Calculations on the bcc Mo Σ5 (310)[001] symmetrical tilt grain boundary containing B (interstitial solute, areal density 3.19 nm⁻²) with r2SCAN (remark: the solute changed the boundary's structure) yield a minimum B-Mo internuclear distance of 2.29 Å, a Bader charge qB of the B impurity of -1.14 e and an expansion normal to the boundary relative to the clean boundary of 0.13 Å.